r²SCAN predicts that C on O's site next to F on O's site in beta-Ga2O3 (C2/m) (in its lowest form at each charge) (remark: not checked against measurements) has a lowest principal value of the elastic dipole (positive if it expands the crystal) (charge -1, Fermi level at the valence band top) of 11.0 eV, a middle principal value of the elastic dipole (positive if it expands the crystal) (charge -1, Fermi level at the valence band top) of 14.4 eV and a highest principal value of the elastic dipole (positive if it expands the crystal) (charge -1, Fermi level at the valence band top) of 14.7 eV. r²SCAN gives a Cr substitutional on Al (CrAl) in L12 Al3Sc (Pm-3m) (remark: not checked against measurements) a lowest principal value of the elastic dipole (positive if it expands the crystal) of 1.3 eV, a middle principal value of the elastic dipole (positive if it expands the crystal) of 1.3 eV and a highest principal value of the elastic dipole (positive if it expands the crystal) of 1.6 eV.